Simulation summary

## clean (0001) surface of Ru, reaction SiH2Cl2 → SiH2Cl* + Cl* (dissociative adsorption), A = 1.01 nm² per surface cell
rev-vdW-DF2//r2SCAN+rVV10 results
remark: not checked against measurements; other bonds change too
reaction energy with the separated reactants as the zero of energy, to the product: -3.47 eV

## the reaction CHCHCCH* → C2H2* + CHC* on Mo(110)
rev-vdW-DF2 results
remark: not checked against measurements
surface reaction energy ΔE, each adsorbate in its own cell: -0.95 eV